GFN1-xTB (tight binding) run on Pb4HgSe5 (space group I4/mmm) finished: elastic stiffness constant C44 = 14.01 GPa, VRH Poisson's ratio = 0.299
rev-vdW-DF2 run on GaInS3 (space group Cmc2_1), +0.5% [001] uniaxial strain finished: me* = 0.19 m0
DFT (PBEsol) run on GaAl3N4 (space group P3m1) finished: lowest ω_opt(Γ) (< 0 if imaginary) = 129.7 cm⁻¹
DFT (PBEsol) run on Pd4Ag2ZnCd (space group P4/mmm) (remark: without LO-TO splitting) finished: maximum zone-center phonon frequency (no LO-TO splitting) = 214 cm⁻¹
evGW0@r2SCAN run on AlLaSe2 (space group Cm), P = 3 GPa (remark: doubtful) finished: computed minimum vertical band gap = 1.872 eV
MVS run on RuPtCuAl (space group F-43m) (remark: doubtful) finished: magnetic moment = 0.26 μ_B/atom
DFT (PBEsol) run on Rb2SrF2I2 (space group I4/mmm), on the lattice of Rb2CaF2I2 finished: Debye characteristic temperature from elastic data = 204.8 K
HISS run on Mo4WNb (space group Cmmm) (remark: without LO-TO splitting) finished: maximum zone-center phonon frequency (no LO-TO splitting) = 307 cm⁻¹
MACE-MPA-0 (machine-learned potential) run on Al2Ag3Co2 (space group C2/m), (001)-plane biaxial strain: -2.4%, cell clamped out of plane finished: E_strain = 14.11 meV atom⁻¹, average of the two in-plane principal stresses (tension taken as positive) = -6.944 GPa
WC run on ScTiO3 (space group Pm-3m) finished: mean density of states in a window of roughly ±0.2 eV centred on EF = 0.547 states/eV per atom
vdW-DF-cx run on Cd3SnSe2Te2 (space group R3m), on the lattice of Pb3SnSe2Te2 finished: computed band gap = 0.00 eV
HSE06+D3 run on Hf2Sn3S6Se4 (space group P3m1), at 2 GPa finished: a = 3.662 Å, unit-cell parameter c = 29.25 Å, mass density = 5.971 g/cm^3, average nearest-neighbor distance = 2.574 Å, distance from selenium to the closest atom in its first coordination shell = 2.649 Å, longest center-to-vertex distance in the Se coordination polyhedron = 2.652 Å
DFT (PBEsol) run on Na2CsAs (space group Fm-3m) finished: lowest ω_opt(Γ) (< 0 if imaginary) = 62.12 cm⁻¹
BEEF-vdW run on GaMn3 (space group Pmm2), P = 4 GPa finished: mean density of states in a window of roughly ±0.2 eV centred on EF = 1.051 states/eV per atom, mean Fermi speed = 1.804 10⁵ m/s, spin polarization P close to the Fermi level = 10.43 %, maximum atom-resolved spin moment = 3.079 μB; vs lab value: GaMn3 (D0_22, I4/mmm) at ambient pressure: ordered moment 3.29 μB (for Mn, 2b site, total magnitude, tilted 21 deg from c-axis, neutron diffraction)
RPA@r2SCAN run on HHgOF (space group Pmn2_1) finished: formation energy per atom = -1.03 eV per atom
PBE+U run on FeCuF4 (space group Pbcn) finished: magnetic moment = 0.00 μ_B/atom
DFT (r2SCAN) run on Ni2Co3Mn3 (space group Immm), (100)-plane biaxial strain: +3%, cell clamped out of plane finished: mean density of states in a window of roughly ±0.2 eV centred on EF = 1.025 states/eV per atom, spin polarization P close to the Fermi level = -26.98 %, maximum atom-resolved spin moment = 3.374 μB
PET-OMat-S (machine-learned potential) run on AlCo2Sc2 (space group Immm) finished: cell volume per atom = 16.0 Å³/atom
mBEEF run on Sc4Sb2PS (space group P4/mmm) finished: mean density of states in a window of roughly ±0.2 eV centred on EF = 0.276 states/eV per atom
DFT (PBEsol) run on GaAl2Pd3Zr3 (space group Amm2) finished: reflectivity R(λ = 589 nm) = 59.01 %, index of refraction at 589 nm = 3.446, 589 nm extinction coefficient = 3.722, index of refraction at 193 nm = 1.351, 193 nm extinction coefficient = 2.057
DFT (LDA) run on BeO (space group P4_2/mnm), -3% [100] uniaxial strain, lateral dimensions fixed finished: me* = 0.63 m0
DFT (PBEsol) run on ScSeTe (space group P-1) (remark: doubtful: the gap is so narrow that the bands may be inverted) finished: hole effective mass mh* harmonically averaged over directions = 0.194 m0
DFT (LDA) run on W2PbBa3O6F8 (space group P1) (remark: doubtful) finished: hole effective mass mh* harmonically averaged over directions = 4.849 m0
DFT (r2SCAN) run on Y4AlSb5 (space group I4/m) finished: mean density of states in a window of roughly ±0.2 eV centred on EF = 0.264 states/eV per atom